DFT results

RPBE against the same mixture relaxed again run on Sr7LaPt2 (C2), compare: mixture finished: energy above the competing-phase mixture (RPBE) = 26 meV per atom